the (1 0 0) Ni2SrRaSi2 surface (space group No. 20) (spin-unpolarized) was studied in r²SCAN, where its surface energy equals 0.5 J/m2. Ga22Rh11Mg4Li7 (space group No. 12) was studied in BEEF-vdW, where its energy of formation equals -0.5 eV/atom.